A vacancy on the O sublattice next to a La atom occupying a Hf lattice site in orthorhombic HfO₂ in #29 (net charge 0, electron spin 1/2, host O site with 3 bonds to Hf averaging 2.10 Å, symmetry close to C1) was studied in HSE06 (remark: the electron may be partly the host's own), where its net spin on all the Hf atoms equals 0.47 electrons, its net spin on all the La atoms equals 0.21 electrons and its net spin on all the O atoms equals 0.33 electrons.